DFT results

With PBEsol, we obtain for PuRhAl in P$\bar{6}$2m (remark: not the ground state) a formation energy per atom of -0.72 eV atom⁻¹.